Simulation summary

Formula, Symmetry, Case, Functional, Result
Au₃Ag₈, No. 12, -, r2SCAN+rVV10, density 12.91 g cm⁻³; E_hull (compound itself excluded from the hull) 1 meV per atom; cohesive energy E_c 3.40 eV atom⁻¹; density of states at the Fermi level 0.25 per eV per atom
AgLaOS, No. 129, vacancy on the silver sublattice, "the study of a defect (r2SCAN, against HSE06's band edges)", ΔH_f of the defect at E_F = E_VBM + E_g/2 in its most favorable growth limit -0.68 eV
Ti₃N₂, No. 167, -, r2SCAN+rVV10, shear modulus G 147 GPa; E-modulus 367 GPa
Sn₇Be₁₆MoGe₈As₃₂, No. 81, -, DFT (r2SCAN), volume 20.9 A^3/atom